Simulation summary

PBE run on gallium vanadium carbide GaVC2 (P6_3mc, no. 186), (10-10) surface plane, 14.3 Å film finished: ionization potential = 3.91 eV
PBE+D3 run on lithium antimonide (Li3Sb) (P6_3/mmc, no. 194), (11-20) surface plane, 11.4 Å film finished: ionization potential = 4.20 eV [lab value: Li3Sb (α, Na3As type, P63/mmc): ionisation energy = 3.9 eV (photoemissive threshold)]